Mn₂Fe₃W(PO₄)₆ (space group R3, #146)
functional: r²SCAN+U
formation energy from the elements: -2.29 eV atom⁻¹